r2SCAN+rVV10 run on Mo(110), with half a layer of O in threefold hollows (2×1), after adsorbing 10.7 Cl per nm², 1.12 nm² cell (remark: a rebuilt layer, which a real surface needn't reach; from a provisional projection) finished: mean ICOHP for Cl-Mo pairs where the added Cl binds to 3 Mo = -2.22 eV, average Cl–Mo ICOBI of added Cl atoms coordinated to 3 Mo = 0.32